Calculated properties

According to a mean-field microkinetic model on r2SCAN+rVV10//rev-vdW-DF2 (worse than guessing on published processes), thermal ALD of CoSi2 on Co/Si-terminated CoSi2(110) from Co(acac)2, then Si2Cl6, then H2 (doses: 10 Pa for 2 s then 100 Pa for 10 s then 100 Pa for 10 s, with 5 s purges, acac: acetylacetonate) (remark: this model missed its lab check; the model has no sink for the precursor's carbon, so any that stays limits growth; some by-products' volatility is assumed; the precursor may be bound too weakly, as this method favours another spin; saturation is unsure, as dense layers rebuild the surface; no growth of CoSi2, with solid SiO2 favoured; that may be false, as this functional puts deposition too far uphill) has a net Co growth per cycle (100 °C) of 0.00 atoms/nm², a net Si growth per cycle (100 °C) of 0.00 atoms/nm², a net Co growth per cycle (200 °C) of 0.00 atoms/nm², a net Si growth per cycle (200 °C) of 0.00 atoms/nm², a net Co growth per cycle (300 °C) of 0.00 atoms/nm² and a net Si growth per cycle (300 °C) of 0.0083 atoms/nm².